* CdZnSi2As4 (space group I-4): HSE06, on the structure from r2SCAN high-frequency dielectric constant (HSE06) 10.50